Simulation summary

We ran r2SCAN+rVV10 on monoclinic As4Ba2In2Sr (C2/m) (for T = 600 K) and found that its frequency below which heat is carried in 100 nm grains (50%) is 41 cm-1 and its frequency below which heat is carried in 100 nm grains (90%) is 97 cm-1.
When monoclinic MnRhS4Ti (Cm) (for T = 300 K) is calculated with r²SCAN, the frequency below which heat is carried in 100 nm grains (50%) is 70 cm-1 and the frequency below which heat is carried in 100 nm grains (90%) is 144 cm-1.
We ran r²SCAN on monoclinic CoP3Si3 (P21) (for T = 300 K) and found that its frequency below which heat is carried in 100 nm grains (50%) is 130 cm-1 and its frequency below which heat is carried in 100 nm grains (90%) is 221 cm-1.
When Na4OsH6 (R-3c) (at 300 K) is calculated with r²SCAN, the frequency below which heat is carried in 100 nm grains (50%) is 54 cm-1 and the frequency below which heat is carried in 100 nm grains (90%) is 123 cm-1.
When Ca5Ga2N4 (Cmce) (at 300 K) is calculated with r²SCAN, the frequency below which heat is carried in 100 nm grains (50%) is 80 cm-1 and the frequency below which heat is carried in 100 nm grains (90%) is 229 cm-1.
When rhombohedral F6PdZn (R-3) (for T = 300 K) is calculated with r²SCAN, the frequency below which heat is carried in 100 nm grains (50%) is 71 cm-1 and the frequency below which heat is carried in 100 nm grains (90%) is 148 cm-1.
We ran r²SCAN on triclinic CuO14S2Te2Y2 (P-1) (for T = 300 K) and found that its frequency below which heat is carried in 100 nm grains (50%) is 58 cm-1 and its frequency below which heat is carried in 100 nm grains (90%) is 261 cm-1.
When V(PO4)F (C2/c) (at 300 K) is calculated with r2SCAN+U, the frequency below which heat is carried in 100 nm grains (50%) is 101 cm-1 and the frequency below which heat is carried in 100 nm grains (90%) is 339 cm-1.
We ran r²SCAN on tetragonal BeCdS2 (I-42d) (for T = 600 K) and found that its frequency below which heat is carried in 100 nm grains (50%) is 52 cm-1 and its frequency below which heat is carried in 100 nm grains (90%) is 214 cm-1.
We ran r²SCAN on monoclinic Ba2LaO6Ru (C2/m) (for T = 300 K) and found that its frequency below which heat is carried in 100 nm grains (50%) is 105 cm-1 and its frequency below which heat is carried in 100 nm grains (90%) is 333 cm-1.
When monoclinic CuO8P2V (P21/m) (for T = 300 K) is calculated with r²SCAN, the frequency below which heat is carried in 100 nm grains (50%) is 86 cm-1 and the frequency below which heat is carried in 100 nm grains (90%) is 247 cm-1.
When rhombohedral BTe (R-3m) (for T = 600 K) is calculated with r2SCAN+rVV10, the frequency below which heat is carried in 100 nm grains (50%) is 103 cm-1 and the frequency below which heat is carried in 100 nm grains (90%) is 154 cm-1.
When cubic Cr4CuGeS8 (F-43m) (for T = 300 K) is calculated with r²SCAN, the frequency below which heat is carried in 100 nm grains (50%) is 76 cm-1 and the frequency below which heat is carried in 100 nm grains (90%) is 186 cm-1.
We ran r²SCAN on rhombohedral MgO6PdSr3 (R-3c) (for T = 300 K) and found that its frequency below which heat is carried in 100 nm grains (50%) is 88 cm-1 and its frequency below which heat is carried in 100 nm grains (90%) is 219 cm-1.
When orthorhombic Lu2O5Ti (Pnma) (for T = 300 K) is calculated with r²SCAN, the frequency below which heat is carried in 100 nm grains (50%) is 71 cm-1 and the frequency below which heat is carried in 100 nm grains (90%) is 290 cm-1.
We ran r2SCAN+U on trigonal MgNiO9Ti3Zn (P3) (for T = 300 K) and found that its frequency below which heat is carried in 100 nm grains (50%) is 88 cm-1 and its frequency below which heat is carried in 100 nm grains (90%) is 212 cm-1.
When CuIn4AlSe8 (P-42m) (at 600 K) is calculated with r2SCAN+rVV10, the frequency below which heat is carried in 100 nm grains (50%) is 34 cm-1 and the frequency below which heat is carried in 100 nm grains (90%) is 66 cm-1.
We ran r2SCAN+rVV10 on orthorhombic Cu2HgSe4Sn (Pmn21) (for T = 300 K) and found that its frequency below which heat is carried in 100 nm grains (50%) is 34 cm-1 and its frequency below which heat is carried in 100 nm grains (90%) is 94 cm-1.
When orthorhombic Fe2K3Se4 (Pnma) (for T = 300 K) is calculated with r2SCAN+rVV10, the frequency below which heat is carried in 100 nm grains (50%) is 33 cm-1 and the frequency below which heat is carried in 100 nm grains (90%) is 115 cm-1.
We ran r²SCAN on orthorhombic B13C2Li (Imma) (for T = 600 K) and found that its frequency below which heat is carried in 100 nm grains (50%) is 206 cm-1 and its frequency below which heat is carried in 100 nm grains (90%) is 617 cm-1.
When rhombohedral CsDyS2 (R-3m) (for T = 300 K) is calculated with r2SCAN+rVV10, the frequency below which heat is carried in 100 nm grains (50%) is 59 cm-1 and the frequency below which heat is carried in 100 nm grains (90%) is 115 cm-1.
We ran r²SCAN on tetragonal Ca2OSc2Si2 (I4/mmm) (for T = 600 K) and found that its frequency below which heat is carried in 100 nm grains (50%) is 96 cm-1 and its frequency below which heat is carried in 100 nm grains (90%) is 249 cm-1.
When Zn3As2O6 (P21/c) (at 300 K) is calculated with r²SCAN, the frequency below which heat is carried in 100 nm grains (50%) is 39 cm-1 and the frequency below which heat is carried in 100 nm grains (90%) is 121 cm-1.
We ran r²SCAN on CaPd(CO3)2 (R-3) (at 300 K) and found that its frequency below which heat is carried in 100 nm grains (50%) is 79 cm-1 and its frequency below which heat is carried in 100 nm grains (90%) is 186 cm-1.